CaLa3N [Pm-3m, no. 221] by r²SCAN+rVV10 => reflectance at 450 nm 46 %, reflectance at 550 nm 56 %, reflectance at 633 nm 66 %, reflectance at 650 nm 64 %
MnCo3 [I4/mmm, no. 139] by r2SCAN meta-GGA => reflectance at 450 nm 53 %, reflectance at 550 nm 58 %, reflectance at 633 nm 60 %, reflectance at 650 nm 60 %